{"compound": "P_Si near the nitrided SiO2/4H-SiC(11-20) interface", "system": "2.2 Å into the 4H-SiC from interface 1", "method": "DFT-r2SCAN", "remark": "one site in one model; one charge is only metastable; the same calculation in HSE06 missed its lab check", "transition level above valence band of 4H-SiC (+1/-1) [eV]": 2.95}